diamond cubic silicon, C_i defect, charge 0, atom: Si with 4 Si at 2.33 to 2.36 Å, 3.3 Å from the defect | HSE06 ΔSCF on r2SCAN geometries (remark: such values missed their lab check; one k-point can split like atoms by about 0.3 eV; the frozen core may make Si's shifts 10 to 20% too large) | ΔEB(Si 2p) relative to the perfect crystal: -0.25 eV
(001)Si/SiO2 structure at 1.5% equibiaxial compressive strain, Si atom (bonded to 4 O at 1.59 to 1.63 Å; 5.4 Å into the amorphous SiO2 from the interface) in a stack | HSE06 ΔSCF (remark: atoms' shifts narrowly missed their lab check; one small model of the interface; the frozen core made Si's shifts 12% too large in test molecules; includes this model's interface dipole) | Si 2p core-level shift with respect to the mean binding energy in the silicon interior: 4.33 eV
nitrided SiO2 on 4H-SiC(11-20), Si atom (bonded to 4 C at 1.86 to 1.95 Å; 2.2 Å into the 4H-SiC from the interface) in a stack | HSE06 ΔSCF (remark: atoms' shifts narrowly missed their lab check; one small model of the interface; the frozen core made Si's shifts 12% too large in test molecules) | Si 2p BE shift (reference: mean peak position inside the 4H-SiC): 0.11 eV